Calculated properties

compound & symmetry & system & theory & remark & E$_{vac}$ − E$_{F}$ [eV] & expt. \\
\hline
Nb$_{2}$PdSi$_{2}$ & P4/mbm & (100) surface, t$_{film}$ = 19.1 Å & r²SCAN & - & 3.79 & - \\
BaPd4Ge4 & I4/m & (100) surface, 8.6 Å film & MS-PBEl & - & 3.88 & - \\
rutile VO2 & P42/mnm & (100) surface, 11.3 Å film & PBEsol & - & 5.73 & VO2 (P21/c): work function = 4.81 eV \\
Mg$_{4}$NbPd$_{5}$ & P4/mmm & (110) surface, t$_{film}$ = 8.3 Å & r2SCAN+rVV10 & - & 4.18 & - \\
Sr4Mg3 & - & (110) film, about 9 Å thick, with Al for the outermost Mg & LDA & - & 1.74 & - \\
Pd6Zn2B & - & (111) film, about 9 Å thick (on the ordered crystal's own axes), with Ni for the outermost Pd & PBEsol & - & 4.94 & - \\
Sc$_{3}$Mn$_{2}$PdGe$_{3}$ & Amm2 & (010) surface, t$_{film}$ = 5.6 Å & PBEsol+SOC & not the ground state & 3.45 & - \\
Rh$_{5}$Cu & C2/m & (010) surface, t$_{film}$ = 7.5 Å & r2SCAN+D3(BJ)-ATM & - & 5.08 & - \\